Simulation summary

1. 4H-silicon carbide, Ir at an interstitial site, 4H polytype, charge +3, atom: Si with 4 C at 1.75 to 2.04 Å and 1 Ir at 2.20 Å, 2.2 Å from the defect: r2SCAN ground-state Bader charge of Si 2.66 e, change in Si Bader charge relative to the perfect crystal -0.07 e